compound; space group; system; theory; result
GeS; -; sheet, -1.2% biaxial strain in its plane; GGA-PBE; CBM depth below vacuum 3.38 eV
Ag2S; Cmcm; -; LDA; lowest optical phonon frequency at Γ (imaginary shown as negative) 36.44 cm⁻¹